DFT (r2SCAN) predicts that the BSi2As (110) surface (space group I-42d) (7.2 Å thick) has an average nearest-neighbor distance of 2.040 Å, a vertical distance between the film's topmost and bottommost nuclei of 5.876 Å and a min. internuclear distance of 1.902 Å.

DFT (r2SCAN) gives Zn3Al (space group R-3m) a mean atomic volume of 14.8 Å³/atom.

DFT (r2SCAN) gives the HfGaAl (100) surface (space group P4/nmm) (3.8 Å thick) an E_surf of 1.74 J/m2.

hybrid DFT (HSE06) predicts that the (110) surface of Nb3SiN (space group Cmcm) (6.3 Å film) has a calculated bandgap energy of 0.00 eV.

rMS-RPBEl gives the BaH2TeO2F4 (100) surface (space group Pmn21) (8.2 Å thick) an electron affinity of 1.63 eV.

optB88-vdW predicts that a neutral Sb vacancy (site 2 of 8) in InGa5Al2Sb8 (space group P1) (32-atom cell) has a calculated energy of the lowest unoccupied state relative to the highest occupied state of 0.000 eV.

DFT (PBEsol) predicts that the PtPd5 (11-20) surface (space group P-6m2) (4.1 Å thick) has an E_vac − EF of 4.91 eV.

hybrid DFT (HSE06) gives the Fe2Co2Ge (0001) surface (space group R-3m) (12.4 Å thick) an E_vac − EF of 3.78 eV.

DFT (PBEsol) predicts that V4AgGaC2 (space group P-6m2) (remark: without LO-TO splitting) has a highest Γ-point phonon frequency of 731 cm-1.

AM05 predicts that the point defect Ag_Cd in a sheet of CdI2 (cadmium iodide) (site fraction 1/16) has a total spin magnetic moment of the cell of 1 μ_B and a largest local spin magnetic moment μ_spin of 0.167 μ_B.

HISS predicts that the point defect V_Se[0] (site 5 of 6) in CdHg2Zn3Se6 (space group Pmm2) (supercell of 24 atoms) has a calculated largest energy gap near the Fermi level of 1.876 eV and a calculated energy of the lowest unoccupied state relative to the highest occupied state of 1.876 eV.

r2SCAN+rVV10 gives the point defect S_O (site 4 of 4) in haradaite (SrVSi2O7) (site fraction 1/28) (remark: doubtful: it includes the strain energy of another functional's geometry) an energy of substitution of 4.14 eV.

DFT (r2SCAN) gives the InGa2AlP4 (11-20) surface (space group P3m1) (7.8 Å thick) an electron affinity of 3.74 eV.

RS-DDH gives LiZnPO4 (lithium zinc phosphate) (space group I-4) a calculated largest energy gap near the Fermi level of 8.076 eV and a calculated energy of the lowest unoccupied state relative to the highest occupied state of 8.076 eV.

hybrid DFT (HSE06) predicts that the CsCdBiBr6 (11-20) surface (space group P312) (14.5 Å thick) has a calculated minimum direct band gap of 4.235 eV.

PET-MAD-S 1.6 (machine-learned potential) predicts that Mo2As3 (space group P-6m2) has a mean atomic volume of 17.8 Å³/atom.